{"formula": "the reaction BF3* → BF2* + F* on Mo(110)", "xc": "rev-vdW-DF2", "B-F bond length in the transition state (breaking bond) [Å]": 1.83, "magnitude of the TS imaginary frequency with the slab atoms held fixed [cm^-1]": 261, "net adsorbate charge at the transition state from Bader analysis [e]": -1.02, "zero-point energy contribution to the forward activation barrier [eV]": -0.04}